SrHfP2 (R-3m, #166) by r²SCAN+rVV10 → magnetic moment 0.00 μB per atom
SrTcO3 (Imma) by DFT-r2SCAN → magnetic moment 0.00 μB per atom
Li3Hf3Ta2Co5Ge5 (R3m, #160) by r²SCAN+rVV10 → magnetic moment 0.00 μB per atom
KPtSi2P (I4mm, #107) by DFT-PBEsol → magnetic moment 0.00 μB per atom